Computed values

## rutile titania, chromium-for-titanium substitution, charge +1, spin 1/2, about C1 symmetry, nucleus: O with 1 Cr at 1.62 Å and 2 Ti at 2.22 Å, 1.62 Å from the atom with the most spin
PBEsol on HSE06 geometries results
isotropic ¹⁷O hyperfine constant A_iso: 4.89 MHz
anisotropic ¹⁷O hyperfine coupling constant b (A∥ = a + 2b): 3.05 MHz
oxygen-17 quadrupole coupling constant (QCC): -0.78 MHz
Voronoi atomic spin population ρ: -0.067 electrons

## gas-phase dissociation SeMePh → SePh + CH3
B2GP-PLYP-D3(BJ)//ωB97X-D3(BJ) results
remark: not checked against measurements
BDE at 0 K: 2.48 eV

## reaction H2* → 2 H* on Si-terminated MnP-type RhSi(011) (axes b < a < c) precovered with 8.8 Cl per nm², lateral cell area: 1.58 nm²
RPBE//rev-vdW-DF2 results
Ea,rev (from separately adsorbed products): 0.59 eV
transition-state energy relative to the gas-phase reactant: 0.29 eV

## Cl-doped cubic SrTiO3 (Pm-3m) with 2.08% of the O sites substituted (1.0×10²¹ cm⁻³), periodically doped with neutral impurities, r2SCAN cell parameters from before doping, excluding SOC
TASK on r²SCAN geometries results
remark: not checked against measurements; forms that distort the whole host were lower
number of free electrons donated by each dopant atom: 1

## hydroxylated monoclinic HfO2(-111), with 2.3 terminal OH and 2.3 bridging OH per nm², W atom (bonded to 6 Cl, and to O of the surface) of intact adsorbed WCl6, coverage 0.76 per nm²
r²SCAN+rVV10 results
remark: at best metastable, as a reacted form is lower; a bond of the surface opens
W-Cl bond length (min): 2.29 Å
longest W–Cl bond length: 2.58 Å
W(adsorbate)-O(surface) bond distance: 1.85 Å
height above the topmost non-hydrogen atom of the adsorbate-free surface: 1.2 Å

## supported Zn_5 cluster on bare RuO2(110), no reaction with the surface
RPBE results
remark: the same calculation in r2SCAN+rVV10 missed its lab check; the slab's magnetism may be an artefact
energy change on going from the flat-lying to the heaped or upright form: 0.15 eV

## OH⁻-induced cleavage of the Si-C bond of SiF3-CH2Cl in water (cluster model of an as-deposited or plasma-treated low-k film), 3 additional explicit water molecules, 1 M etchant, associative mechanism
r²SCAN-D4/SMD//B3LYP-D4 results
remark: this method missed its lab check; no saddle was found, so a constrained structure stands in for it; in ωB97M-V/SMD it lies below a neighboring minimum, so is no barrier from that side
activation free energy ΔG‡ from the isolated reactants to TS1 at 25 °C (H transfer with formation of the Si-O bond): 27.3 kJ mol⁻¹

## CoSn [P6/mmm], slip by 1/3[2-1-10] on (01-10), between atomic planes 1.51 Å apart
PBEsol on r²SCAN geometries results
remark: not checked against measurements
γus (normal relaxation only): 1392 mJ/m²

## gaseous Sn(MeCp)2, name: bis(methylcyclopentadienyl)tin
ωB97M-V//ωB97X-D3(BJ) results
E(cation//rearranged cation) − E(cation//neutral): -0.74 eV

## the gas-phase oxidative addition RhCl(CO)2 + HBr → RhHBrCl(CO)2
ωB97X-D3(BJ) results
bromine–hydrogen distance across the broken bond in the product: 2.87 Å
Mayer bond order of the broken Br-H bond in the product: 0.00
distance between the newly bonded Rh and Br atoms in the product: 2.43 Å
product Mayer bond order for the newly created Rh–Br bond: 0.93
distance between the newly bonded Rh and H atoms in the product: 1.49 Å
product Mayer bond order for the newly created Rh–H bond: 0.95

## 4H-SiC(0001)–H (one H per topmost Si) after I substitution at 3.1 sites per nm², A = 0.98 nm² per surface cell
r²SCAN+rVV10 results
remark: from a provisional projection; on the hexagonally stacked one of this polytype's two terraces
ICOHP(I-Si), mean for added I bonded to 1 Si: -5.42 eV
⟨ICOBI⟩(I–Si), added I, CN_Si = 1: 0.89

## W in place of one Si atom 2.6 Å below the Si/Ti-terminated Ti5Si3(0001) surface
rev-vdW-DF2 results
remark: this method missed its lab check on pure metals; reference state: run without spin, though it may be magnetic
energy of segregation from the corresponding site 5.1 Å deep to this site (negative if favorable): -0.35 eV